DFT results

Calculations on the reaction Co(cyclo[CCHCHCHCH])(CO)2* → Co(CO)2* + cyclo[CCHCHCHCH]* on Al/Co-terminated CoAl(110) with rev-vdW-DF2 (remark: this method missed its lab check; no saddle, and the path may rise further) yield an energy of the proposed path's top above the adsorbed reactant of 1.41 eV.
With HSE, we obtain for interstitial Si inside the layer in free-standing monolayer 2H-WS2 (remark: the same atoms are lower as another defect; such sites, shapes and spins missed their lab check) a net spin moment (charge -1) of 1 μB, a distance from the Si atom to its nearest neighbour, S (charge -1) of 2.13 Å and a Bader charge of the Si atom (charge -1) of 2.25 e.
Calculations on the reaction NH3* → NH2* + H* on Ru(0001) precovered with 2.9 tmm per nm² (1.02 nm² cell, tmm: trimethylenemethane) with RPBE//rev-vdW-DF2 (remark: not checked against measurements) yield a reaction energy (each species adsorbed separately) of -0.23 eV.
Calculations on the band of the Si-H stretch of SiH bonded to three Si (2 modes per cell) at the reacting site after the step Si-H* + Si(nPr)Cl3 → Si-Si(nPr)Cl2* + HCl on Si(100)-(2×1) with the dangling bond of each dimer atom saturated by H (supercell cross-section 1.2 nm²) with r2SCAN+rVV10 (remark: the product may have lower forms) yield a harmonic wavenumber (intensity-weighted mean) of 2177 cm-1, an anharmonic wavenumber (Morse estimate) of 2097 cm-1 and a harmonic wavenumber with D in place of H of 1565 cm-1.
Calculations on Ta(NMe2)5 adsorbed on a free monolayer of WSe2 (coverage 0.66 per nm², intact) with r2SCAN+rVV10 yield a shortest nonbonded distance from adsorbate H to surface Se of 2.90 Å, a largest change in Ta-N bond length on adsorption of 0.058 Å, a largest change in C-H bond length on adsorption of 0.014 Å and a largest change in C-N bond length on adsorption of -0.013 Å.
Calculations on RuH2(PF3)4 on the Ru/Si-terminated CsCl-type RuSi(110) surface with RPBE//rev-vdW-DF2 (remark: the same calculation in rev-vdW-DF2 missed its lab check) yield an adsorption energy (negative if bound) of 0.96 eV and a formation energy (against Ru(s), HF(g), PH3(g) and H2(g)) of -4.77 eV.
Calculations on a C atom (bonded to 2 H and 2 C; 1.7 Å above the adsorbate-free surface's top heavy atom) of intact adsorbed 3-hexyne on p(2×1)-O/Mo(110) (0.5 ML, threefold hollow) (adsorbed at a surface density of 0.89 × 10¹⁴ per cm²) with PBEsol ΔSCF on r2SCAN+rVV10 geometries (remark: not checked against measurements; a bond of the surface opens) yield a core-level C 1s binding-energy shift (relative to C bonded to 2 H and 2 C in gaseous hexyne, after adding the adsorbate-free surface's work function) of -1.59 eV.
With DD-PBE0 on HSE06 geometries, we obtain for Au incorporated on the Si sublattice in low quartz (SiO2) (charge +1, spin 1, about C1 symmetry, nucleus: O with 1 Si at 1.65 Å and 1 Au at 1.87 Å, 1.87 Å from the atom with the most spin, the higher in isotropic coupling's size of 2 such) an isotropic ¹⁷O hyperfine coupling a of -20.6 MHz, an axial ¹⁷O hyperfine coupling b (A∥ = a + 2b) of -38.7 MHz, a quadrupole coupling eQVzz/h of ¹⁷O of 9.56 MHz and a net spin on the atom (in its Voronoi cell) of 0.461 electrons.
With HSE, we obtain for the N_O defect in a-In-Ga-Zn-O with a cation ratio of In:Ga:Zn = 2:1:1 (O site with Zn–O = 1.98 Å and In–O = 2.07, 2.15, 2.28 Å before defect formation) (remark: a learned potential made the glass; not checked against measurements, and a related check on crystals missed; a single hole may be bound too weakly; one site in one model) an effective correlation energy U of -0.94 eV.
With RPBE on rescaled r2SCAN geometries, we obtain for a free-standing (111) nanofilm (thickness 1.1 nm) of cubic Rh (space group No. 225) (5 atomic layers thick, top surface covered by an ordered hydrogen overlayer at 8 atoms nm⁻², T = 300 K, current ∥ [10-1]) (remark: not checked against measurements; functionals differ widely on its moments) a ballistic conductance per width (Fermi level shifted by -0.2 eV) of 24.1 G₀/nm, a ballistic conductance per width (Fermi level shifted by -0.1 eV) of 23.9 G₀/nm, a ballistic conductance per width (Fermi level shifted by +0.1 eV) of 22.8 G₀/nm and a ballistic conductance per width (Fermi level shifted by +0.2 eV) of 22.6 G₀/nm.
Calculations on Si–O bond cleavage in the low-k organosilicate cluster model Si(OSiH3)2(CH3)–OSiH3 by F⁻ with NH4⁺ in aqueous solution (3 more waters included explicitly, 1 mol dm⁻³ etchant with its components already associated, proceeds associatively) with ωB97M-V/SMD//B3LYP-D4 (remark: this method missed its lab check) yield an electronic energy of the reactant complex relative to the separated reactants of -31.9 kJ/mol, an electronic energy of the first transition state relative to the separated reactants (Si-F forms) of -24.3 kJ/mol, an electronic energy of the intermediate relative to the separated reactants (adduct) of -33.0 kJ/mol, an electronic energy of the second transition state relative to the separated reactants (Si-O breaks) of 3.9 kJ/mol and an electronic energy of the product complex relative to the separated reactants of -8.9 kJ/mol.
With r²SCAN, we obtain for Cu self-diffusion along the Σ7 (111) twist grain boundary in fcc Cu (remark: this method missed its lab check) an activation energy including any defect formation (along [3-2-1]) of 1.42 eV, an activation energy including any defect formation (along [14-5]) of 1.42 eV and an activation energy in the easiest direction minus the bulk's of -0.54 eV.
Calculations on an In atom (bonded to 4 O; 2.19 Å from the defect) at an O vacancy (charge +2; the missing O was bonded to 3 In; nearest metals In at 2.2 Å, In at 2.2 Å, In at 2.8 Å, In at 3.3 Å and In at 3.6 Å) in a-In-Zn-O (cation ratio In:Zn = 2:1) with r²SCAN (remark: such values missed their lab check, which had only other elements; a learned potential made the glass; includes a lasting rearrangement of the glass) yield a quadrupole coupling C_Q of ¹¹⁵In of 362 MHz and a field-gradient asymmetry η of 0.61.
Calculations on perovskite-phase SrTiO3 with Zr occupying 1 of the Ti sites in 4 formula units (pseudomorphic (110) film on SrRuO3, P1 phase, pseudocubic frame with a ≤ b) with LDA (remark: not checked against measurements; for one orientation of the dopants; the cell is polar, so this may be a frozen ferroelectric's response; omits the quantum motion that keeps real SrTiO3 non-polar; includes local shifts around the defects) yield an ionic polarization from formal charges of 9.2 μC/cm².
With rev-vdW-DF2 on r2SCAN+rVV10 geometries, we obtain for one H2 molecule in borophosphosilicate glass (Si28B6P4O75, B:P:Si = 3:2:14) (at the limiting constriction of one cell, ringed by 4 Si, 1 B, 2 P and 7 O atoms, centre 1.96 Å from the nearest atom of the unperturbed matrix, nearest contact H–O at 2.35 Å) (remark: not checked against measurements; the glass is a bond-switching model) a barrier to permeation (highest point of the easiest path through the glass, relative to the free gas) of 0.54 eV and a barrier to diffusion (highest point of the easiest path through the glass, relative to the lowest site) of 0.68 eV.
Calculations on the gas-phase reaction SbMe2(vinyl) → SbMe2 + vinyl with CCSD(T)//PBE0-D3(BJ) (remark: not checked against measurements) yield a bond dissociation enthalpy at 298 K of 282.8 kJ/mol.
Calculations on the aqueous conversion of [Hf(C2H5O7P2)(OH)(H2O)3] (pentagonal bipyramidal, singlet, ligand bound by 3 phosphoryl O, protonated at alcohol O and phosphoryl O) to [Hf(C2H5O7P2)(OH)(H2O)4] (dodecahedral, singlet, ligand bound by 3 phosphoryl O, protonated at alcohol O and phosphoryl O) (balanced by liquid water; ligand, in any protonation state: 1-hydroxyethane-1,1-diphosphonate) with PBE0-D3(BJ)/SMD//B3LYP-D4 with no outer waters (remark: not checked against measurements) yield a standard Gibbs energy change at 25 °C of 11.1 kJ/mol.
Calculations on a Ga atom (neighbours O at 1.87, 1.92, 1.92, 1.94 and 1.96 Å; nearest metal Ga at 2.84 Å; 4.3 Å from the defect) at interstitial H (charge 0; as a hydroxyl; nearest metals Ga at 2.1 Å, Ga at 2.4 Å, Ga at 2.6 Å, Ga at 2.9 Å and Ga at 3.4 Å) in a-Ga2O3 with LAK on r2SCAN geometries (remark: a learned potential made the glass; this form is never the stable one in HSE06) yield a net s spin on the atom (in its PAW sphere) of 0.002 electrons, a net p spin on the atom (in its PAW sphere) of 0.000 electrons and a net d spin on the atom (in its PAW sphere) of 0.001 electrons.
With CCSD(T)//PBE0-D3(BJ), we obtain for the gas-phase reaction Rh(C5Me5)(CO)2 + NH3 → Rh(NH2)(CO)2 + C5Me5H (remark: not checked against measurements) a reaction enthalpy at 298 K of 198.1 kJ/mol.
With LDA, we obtain for antipolar orthorhombic Pbca ZrO2 with a cerium cation fraction of 6.25% (εxx = εyy = 0% referred to the polar phase's (111) plane, this phase's own lowest-energy orientation, one SQS realization, Zr30Ce2O64) (remark: not checked against measurements) a shortest edge of the pseudocubic cell of 5.029 Å, a middle edge of the pseudocubic cell of 5.055 Å and a longest edge of the pseudocubic cell of 5.224 Å.
Calculations on the reaction SiH2* → SiH* + H* (decomposition of an adsorbed fragment; the group's H moves to a surface Si atom that is two bonds from its site) bridging the two atoms of one dimer (Si and Si) on otherwise clean Si0.5Ge0.5(001)-2×1, strained to the lattice of Si (−2.0%) (2.36 nm² cell) with rev-vdW-DF2//r2SCAN+rVV10 (remark: not checked against measurements; one random arrangement of the alloy) yield a reaction energy of 0.12 eV.
With one-shot HSE06 on r2SCAN+rVV10 orbitals and geometries, we obtain for a free-standing (110) film of 5 cation layers cut from polar orthorhombic (Pca21) HfO2 (polar axis c, bare) (remark: this method missed its lab check; the k-mesh can miss a band edge) an ionisation energy (from the bulk band edge, face with the higher vacuum level) of 7.10 eV and an ionisation energy (from the bulk band edge, face with the lower vacuum level) of 7.00 eV.
With binary-encounter-Bethe (BEB) theory on Hartree-Fock orbitals with an ωB97M-V threshold, we obtain for gaseous P(NMe2) (name: (dimethylamido)phosphorus) (remark: not checked against measurements) a peak total electron-impact ionization cross section of 11.8 Å² and an electron energy at the peak of the ionization cross section of 67 eV.
With rev-vdW-DF2, we obtain for WH adsorbed on W(110) a net Bader charge on the adsorbate of -0.35 e, a work function change on adsorption (one adsorbate per 1.14 nm²) of -0.40 eV and a highest harmonic wavenumber of the adsorbate of 1366 cm-1.
Calculations on rock salt AlN with Zn on 33.3% of the cation sites and Ta on 16.7% of the cation sites (stress-free, one quasi-random Al24Zn16Ta8N48 cell) with HSE06 on r2SCAN+rVV10 geometries (remark: the same calculation in r2SCAN+rVV10 missed its lab check) yield an energy relative to the wurtzite phase of 273.0 meV per formula unit.
Calculations on a free-standing 0.37 nm thick (101) film of CuAl2 (space group I4/mcm) (6 atomic layers, both faces Al-terminated and cut 0.34 Å above the next Cu layer, 300 K, current along [1-1-1], by projection on atomic spheres) with r²SCAN yield a share of the ballistic conductance (layer 1 from the top, Al) of 12.1 %, a share of the ballistic conductance (layer 2 from the top, Cu) of 24.3 % and a share of the ballistic conductance (layer 3 from the top, Al) of 13.6 %.
With HSE, we obtain for Si on N's site next to a vacancy of N in beta-Si3N4 (space group P63/m) (charge -3, spin 1/2, on the N site with 3 Si at a mean 1.74 Å and the N site with 3 Si at a mean 1.74 Å, about C1 symmetry) a net spin on all the N atoms of 0.27 electrons and a net spin on all the Si atoms of 0.73 electrons.
With PBE0-D3(BJ), we obtain for gaseous PtF3 a shortest Pt-F distance (centre to ligand) of 1.850 Å, a longest Pt-F distance (centre to ligand) of 1.867 Å, an intrinsic atomic orbital charge on the central Pt of 1.45 e and a Bader charge on the central Pt of 1.52 e.
Calculations on wurtzite AlN with substitutional Ca on 6.25% of cations, charge-compensated by N vacancies on 2.08% of the N sublattice (zero pressure, one Al45Ca3N47 SQS) with LDA (remark: the same calculation in r2SCAN+rVV10 missed its lab check) yield an optical permittivity perpendicular to c of 4.71 and an optical permittivity along c of 4.95.
With HSE, we obtain for the Sn-H pair (Sn_Ge–H_i) in Ge (M_tot = 0 μ_B at q = +1, M_tot = 1 μ_B at q = 0, metastable state at q = 0) (remark: one charge is never the lowest (negative U); the pair isn't bound at some charges; depends on the cell's size; from an extrapolated curve; such values missed their lab check) a relaxation energy (charge 0, from the geometry of charge +1) of 0.01 eV and a Huang Rhys factor (charge 0, from the geometry of charge +1) of 1.1.
Calculations on the reaction O-H* + AlMe2(OiPr) → O-AlMe2* + iPrOH (AlMe2(OiPr) = isopropoxodimethylaluminium) at a full inhibitor layer of acetic acid (bound by AcOH + OH* → C2H3O2* + H2O; 5.4 per nm²) on amorphous Al2O3 with 7.2 OH per 100 Å² of surface (simulation cell cross-section 1.11 nm²) with optB88-vdW//r2SCAN+rVV10 (remark: not checked against measurements; one patch of a glass that a learned potential made; the reference layer relaxed to a lower form; the slab has a lower form) yield a transition-state energy (relative to the separated reactants) of 1.01 eV, an activation barrier (from the adsorbed state) of 2.54 eV, a shift of the transition-state energy by the inhibitor (inhibited less uninhibited surface, each at its best site) of 3.42 eV, a reaction energy (from the separated reactants to the adsorbed products) of 0.59 eV and a reaction energy (from the separated reactants to the separated products) of 0.54 eV.
Calculations on an N atom (bonded to 3 Si at 1.71 to 1.83 Å; 3.4 Å from the defect's centre; 0.4 Å into the amorphous SiO2 from the interface) at a Si dangling bond (backed by three Si) (charge -1; 1.0 Å into the Si from the interface) in a stack of nitrided SiO2 on (001) silicon with PBEsol ΔSCF on HSE06 geometries (remark: atoms' shifts narrowly missed their lab check; one small model of the interface) yield a core-level N 1s binding energy (from the valence band maximum of Si, calibrated to one measured line) of 397.45 eV.